DFT results

Crystal	Symmetry	Case	Functional	Remark	Result
elementary step CH₂CHC* → CHCHC* + H* over the silicon-terminated (021) facet of C49-phase TiSi₂ (axis convention a < c < b)	-	-	harmonic transition-state theory on r2SCAN+rVV10//rev-vdW-DF2	the same calculation in rev-vdW-DF2 missed its lab check on barriers	log10 of the forward rate coefficient in s⁻¹ at 200 °C 3.6; log10 of the forward rate coefficient in s⁻¹ at 300 °C 5.2; log10 of the forward rate coefficient in s⁻¹ at 400 °C 6.4; log10 of the reverse rate constant in s⁻¹ at 300 °C, per site at unit coverages 1.9
heavily doped GaAs (F-43m) with 1.56% substitution of Ga by Ge ([Ge] = 3.4×10²⁰ cm⁻³)	-	periodically repeated neutral dopants, lattice constants fixed at the undoped r2SCAN values, no SOC	LAK on r2SCAN geometries	the same calculation in HSE06 missed its lab check; the Fermi level is uncertain; the sampled k-points may miss some valleys	Fermi energy EF above the valence-band maximum (VBM) 1.865 eV; increase in the optical absorption threshold energy 0.495 eV
H at an interstitial site in amorphous InGaZnO₄ formed by cooling at 3 K/ps	-	32 electron-trapping sites sampled, Fermi level at the CBM	r²SCAN	a learned potential made the glass	share of sites most stable in charge state +1 100 %
a-Al₂O₃ slab with 7.2 surface OH per nm²	-	reaction O-[C4H12NSi]* + Hf(NMe2)4 → O-Hf(NMe2)3* + [C4H12NSi]NMe2 (Hf(NMe2)4 = tetrakis(dimethylamido)hafnium) at a full inhibitor layer of bis(dimethylamino)dimethylsilane (bound by SiMe2(NMe2)2 + H* → SiC4H12N* + C2H7N; 1.8 per nm²), 1.11 nm² supercell, gas pressure 10 Pa	transition-state theory on HSE06-D3(BJ)//r2SCAN+rVV10	not checked against measurements; from a constrained structure, not a true saddle; one patch of a glass that a learned potential made; the slab has a lower form; with estimated vibrations	log10(r_net / s⁻¹) per site at 150 °C, competing reactions neglected -26.9; log10(r_net / s⁻¹) per site at 250 °C, competing reactions neglected -23.1; log10(r_net / s⁻¹) per site at 350 °C, competing reactions neglected -20.5
rutile TiO₂	P4₂/mnm	Ti-site Pd	DD-RSH-CAM	-	dNN(Pd–O) at q = -4 2.13 Å; Δr(Pd) from the lattice site, q = -4 0.01 Å
one Nb atom on free-standing monolayer h-BN with a four-atom hole (one N and its three neighbours) whose 6 rim atoms are replaced by O	-	where it lands, in a periodic sheet of 68 atoms	HSE06+rVV10 on r2SCAN+rVV10 geometries	-	top filled electronic level, measured from the vacuum level on the side where the atom sits -3.31 eV; LUMO level, with the atom-side vacuum level as zero -1.60 eV
a-Ta₂O₅ slab with 4.7 surface OH per nm²	-	reaction HfCp(OMe)3 → HfC8H14O3(H)* (in which the surface's O-H bond parts, with what it took from the surface in brackets; HfCp(OMe)3 = (cyclopentadienyl)trimethoxohafnium), 1.27 nm² surface unit cell	r2SCAN+rVV10	this method missed its lab check on barriers; from a constrained structure, not a true saddle; includes a rearrangement of the surface; one patch of a glass that a learned potential made; the slab has a lower form	activation barrier from the adsorbed state 0.23 eV
the reaction CHCCHCHCHC* → CHCCH* + CHCHC* on Rh(211)	-	-	harmonic transition-state theory on rev-vdW-DF2	this method missed its lab check on barriers	log10 of the forward rate coefficient in s⁻¹ at 200 °C 0.0; log10 of the forward rate coefficient in s⁻¹ at 300 °C 2.4; log10 of the forward rate coefficient in s⁻¹ at 400 °C 4.0; log10 of the reverse rate constant in s⁻¹ at 300 °C, per site at unit coverages 2.3
gas-phase dissociation ZrCp(OH)2 → ZrCp(OH) + OH	-	-	ωB97M-V//ωB97X-D3(BJ)	not checked against measurements	bond dissociation energy D_0 5.51 eV
process e⁻ + As(SH)₂ → As(SH) + SH⁻ (dissociative attachment, gas phase)	-	-	ωB97M-V//ωB97X-D3(BJ)	not checked against measurements	Eth (thermochemical, 0 K) 0.27 eV
cation-codoped polar orthorhombic HfO₂ containing Ca (6.25% of cation sites) and Mo (6.25% of cation sites)	-	cell relaxed to zero stress, single Hf₂₈Ca₂Mo₂O₆₄ SQS, all units switched together via the tetragonal structure	HSE06 on r2SCAN+rVV10 geometries	not checked against measurements	transition-state energy for polarization switching, relative to the initial polar state 27.0 meV per formula unit
gas-phase reaction Ge(NEt2)4 + H2O → Ge(NEt2)3(OH) + HNEt2	-	-	r2SCAN-D4//PBE0-D3(BJ)	not checked against measurements	enthalpy of reaction at 298 K -34.5 kJ/mol
amorphous In-Ga-Zn oxide (In:Ga:Zn = 3:1:2)	-	O atom (neighbours Ga at 1.82 Å (which has 4 O), Ga at 1.85 Å (4 O), In at 2.17 Å (5 O)), defect-free, quenched sample 5	r²SCAN	not checked against measurements; a learned potential made the glass	O 1s XPS binding energy shift (initial-state approximation) referenced to the mean of all O sites in the defect-free film 0.58 eV
surface reaction CHCC_ads → CCC_ads + H_ads on single-crystal Mo(111)	-	-	r2SCAN+rVV10//rev-vdW-DF2	the same calculation in rev-vdW-DF2 missed its lab check	activation energy from the adsorbed reactant 1.25 eV
O-deficient site (V_O) with 2 H added, close to the a-Al₂O₃/a-InGaZnO₄ interface	-	5.1 Å into the a-Al₂O₃ from interface 1	r²SCAN	one site in one model; a nearby site is lower; a lower state of another sort isn't counted; a lower structure may be missing; the passivant doesn't stay bonded at the defect; not checked against measurements	passivation reaction energy at the midgap Fermi level of amorphous InGaZnO₄, chemical potential set by H₂ molecules (negative if exothermic) -2.09 eV
breaking of the Si-O bond of SiH₃-OH with HF as the aqueous etchant	-	with 3 extra explicit water molecules and 1 M etchant, via an associative route	ωB97M-V/SMD//B3LYP-D4	this method missed its lab check; no saddle was found, so a constrained structure stands in for it	G(TS3, Si-O breaking) − ΣG(isolated reactants) at 25 °C 10.9 kJ/mol
one Rh atom on a free-standing h-BN monolayer with a four-atom vacancy (one B atom plus its three nearest neighbors removed)	-	-	RPBE on r2SCAN+rVV10 geometries	the same calculation in r2SCAN+rVV10 missed its lab check	binding energy at the global-minimum site with respect to the free atom, positive if bound 3.71 eV; ΔE at the most stable site, relative to an adatom on the defect-free sheet -3.12 eV
vacuum-separated HfO₂ (001) slab containing 6 cation planes and constructed from the tetragonal structure (space group P42/nmc)	-	2 adsorbed HF per face per 25 Å² surface unit cell, indices based on a 3.6 × 3.6 × 5.2 Å unit cell	one-shot HSE06 on r2SCAN+rVV10 orbitals and geometries	not checked against measurements; it may have no barrier to the lower form; only metastable	E_surf (mean of both faces, relative to the crystal and free HF at 0 K) -0.45 J m⁻²; relative energy (references: bulk monoclinic P21/c and free HF, 0 K) 36.6 meV per cation; adsorption energy per HF relative to the bare film (negative if favorable) -1.414 eV
H₂SO₅-mediated oxidation of the silicon model compound SiH(SiH₃)₂–H at the Si–H bond in aqueous solution	-	3 additional explicit water molecules, 1 M preassociated etchant, single-step oxidation	r2SCAN-D4/SMD//B3LYP-D4	this method missed its lab check	ΔG of the reactant complex vs. separated reactants (25 °C) 34.2 kJ/mol; Gibbs energy of the transition state relative to the separated reactants (Si-O forms, H-O forms, Si-H breaks, O-O breaks and H transfer, 25 °C) 80.5 kJ/mol; G(product complex) − G(separated reactants) at 25 °C -385.9 kJ/mol
amorphous oxide with a metal composition of In:Ga:Zn = 1:3:2	-	Zn atom (bonded to 4 O; 2.85 Å from the defect) at an O vacancy holding one H (charge +1; as H on metal; the missing O was bonded to 2 Ga and 1 Zn; nearest metals Ga at 2.0 Å, Ga at 2.0 Å, Zn at 2.9 Å, Ga at 3.2 Å and Ga at 3.3 Å)	LAK on r2SCAN geometries	such values missed their lab check; a learned potential made the glass	⁶⁷Zn NQCC (C_Q) 37.2 MHz
clean TaC(100) surface with an adsorbed Ir_6 cluster	-	lowest-energy isomer identified, without surface reaction	r2SCAN+rVV10	this method missed its lab check; a larger cell may hold a lower, longer shape	single-atom removal energy, referenced to an isolated adatom on the surface 0.93 eV
gas-phase reaction CuCl → Cu + Cl	-	-	ωB97M(2)//PBE0-D3(BJ)	-	enthalpy of reaction at 298 K 366.8 kJ/mol
gaseous iPr-fmd	-	name: the neutral radical of the N,N'-diisopropylformamidinato ligand	r2SCAN-D4//ωB97X-D3(BJ)	this method's mean absolute error is over its lab check's limit	adiabatic EA 1.87 eV
Cu	Fm-3m	cleavage through a sheet of Ga on Cu sites in the (111) plane, 4.52 Ga per nm² or 1 per 4 primitive cells of the plane, neutral cell, cut between atomic planes 2.06 Å apart	RPBE on rescaled r2SCAN geometries	not checked against measurements	change in rigid work of separation per Ga atom relative to the pure crystal -0.39 eV; maximum traction under rigid separation (estimated at the r2SCAN peak-traction opening) 15.7 GPa; relative change in peak traction compared with the pure crystal, estimated at the r2SCAN peak opening -9.7 %